Computed values

Calculations on CNSbTi3 (P-3m1) with r2SCAN meta-GGA yield an ε_1 at 633 nm of -8.5 and an imaginary part of the dielectric function at 633 nm of 14.

With r2SCAN meta-GGA, we obtain for TiAl3-type Pd3Tl (I4/mmm) an ε_1 at 633 nm of -8.8 and an imaginary part of the dielectric function at 633 nm of 20.